Calculated properties

compound & space group & case & functional & result \\
\hline
Zn3AuAgRh & I4/mmm, #139 & - & HSE03 & density of states within about 0.4 eV of the Fermi level 0.219 states/eV per atom; energy of mixing from RhAu2Zn3 and RhAg2Zn3 in the P4/mmm structure -14.31 meV/atom \\
Rh3Nb13 & Amm2, #38 & neutral Nb vacancy (V_Nb) (site 5 of 7), 32-atom supercell & DFT (r2SCAN) & density of states within about 0.4 eV of the Fermi level 0.866 states/eV per atom \\